Calculated properties

Boltzmann equation in r2SCAN+U run on SrMgV(PO4)2 in P-1 finished: share of the lattice thermal conductivity that is tunnelling between modes at 300 K by the Boltzmann equation in r2SCAN+U = 15.25 %, mean width of the phonons, as a share of their frequency, at 300 K by the Boltzmann equation in r2SCAN+U = 2.56 %